Simulation summary

BEEF-vdW run on Ir2NiO6 in P4_2/mnm, no. 136, (001) surface, film thickness 18.5 Å finished: WF = 6.2 eV